[hybrid DFT (HSE06)] cubic gallium(III) arsenide, Pt_Ga, charge +1, spin 1, about Cs symmetry, nucleus: Pt with 4 As at 2.42 to 2.44 Å, part of the defect and with the most spin (remark: transition-metal guests' couplings missed their lab check; the ground state is unsure; sensitive to the k-mesh; much of the isotropic part may be the PAW potential's error; the orbital term is left out, and may be large): average of the three principal values of the ¹⁹⁵Pt hyperfine tensor = -484 MHz
[hybrid DFT (HSE06)] alpha-gallium(III) nitride, Ptᵢ, charge +1, spin 1/2, about C1 symmetry, nucleus: Pt with 3 N at 1.95 to 2.45 Å and 5 Ga at 2.23 to 2.67 Å, part of the defect and with the most spin (remark: transition-metal guests' couplings missed their lab check; much of the isotropic part may be the PAW potential's error; the orbital term is left out, and may be large): average of the three principal values of the ¹⁹⁵Pt hyperfine tensor = -523 MHz